DFT results

Ge2ON2(110)/LaN(100) was studied in r²SCAN+rVV10 with HSE06 band edges, where its ΔEv (film relative to the substrate) equals -1.90 eV and its ΔEc (film relative to the substrate) equals 1.91 eV.